Task: estimate the r²SCAN result for W2Ti (space group P-3m1).
Answer: volume 16 Å³ per atom

Task: estimate the r2SCAN+rVV10 result for the Ag4TeSe2(01-1) surface (space group P1).
Answer: surface energy 0.5 J/m²